Simulation summary

With HSE06 on r²SCAN geometries, we obtain for an O atom (bonded to 1 In, 1 Ga and 1 Zn; 3.96 Å from the defect) at interstitial H (charge +1; as a hydroxyl; nearest metals In at 2.3 Å, In at 2.6 Å, Zn at 2.6 Å, In at 2.6 Å and In at 2.8 Å) in amorphous In-Ga-Zn oxide (In:Ga:Zn = 4:1:1) (remark: such values missed their lab check; a learned potential made the glass) a C_Q(¹⁷O) of 5.15 MHz. With rev-vdW-DF2, we obtain for Co(CO)2 on Co/Si-terminated CoSi(100) in the presence of preadsorbed SiCl (8.5 × 10¹⁴ cm⁻²) (surface cell area 1.17 nm²) (remark: the layer rearranges into a higher form than its reference, and a lower one may exist; the search may have missed a lower arrangement of the layer) a net atoms-in-molecules (AIM) charge of the adsorbate of -0.73 e, a ΔΦ_ads of 0.06 eV and a highest harmonic vibrational frequency of the adsorbate of 1997 cm-1. With scalar-relativistic r²SCAN, we obtain for the Zn + Cd system (two neutral atoms in free space) (lowest-energy spin-unrestricted solution found) a twice the total spin projection (2S_z) at 2.4 Å of 0.00, a twice the total spin projection (2S_z) at 2.6 Å of 0.00, a twice the total spin projection (2S_z) at 2.8 Å of 0.00 and a twice the total spin projection (2S_z) at 3 Å of 0.00. Calculations on the gas-phase reaction HF → F + H with a collision-limit estimate on CCSD(T)//PBE0-D3(BJ) with Lindemann falloff (remark: not checked against measurements) yield a log10 of the upper-bound first-order rate constant (s⁻¹) at 300 °C under 100 Pa of N2 of -44.2.